Formula	Space group	Case	Method	Energy to give off solid K [eV per K atom]	First-step mass loss due to K release [%]
RbKAuAs	Pmmn, #59	species: K	r2SCAN+rVV10	0.78	4.9